{"formula": "a free-standing (111) film of 5 cation layers cut from rhombohedral (R3) HfO2", "case": "indexed on a 5.1 × 5.1 × 5.1 Å cell, with 1 HF taken up on each face per 44 Å² cell, faces named by its polarization as cut", "xc": "r2SCAN+rVV10", "remark": "not checked against measurements; the film left that phase as it relaxed, and what it became depends on the search", "mean bond length in cation layer 1 (counted from the polarization's positive face) [Å]": 2.116, "mean bond length in cation layer 2 (counted from the polarization's positive face) [Å]": 2.143, "mean bond length in cation layer 3 (counted from the polarization's positive face) [Å]": 2.146, "mean bond length in cation layer 4 (counted from the polarization's positive face) [Å]": 2.143, "mean bond length in cation layer 5 (counted from the polarization's positive face) [Å]": 2.116}